Calculated properties

## monoclinic MgIn2Sn2 (space group C2/m)
r2SCAN results
enthalpy of formation: 0.0 eV per atom